{"formula": "Hf2ZrNi", "sg": "P4/mmm", "xc": "r2SCAN", "theoretical band-gap energy [eV]": 0.00}
{"formula": "Ni5O6", "sg": "C2/m", "xc": "HSE06", "theoretical band-gap energy [eV]": 1.60}